Simulation summary

With revPBE+D3(BJ), we obtain for Sb8SeSTe10 (P-1) a formation energy referenced to the C2/m phases of Sb4SeTe5 and Sb4STe5 of 0.652 meV/atom.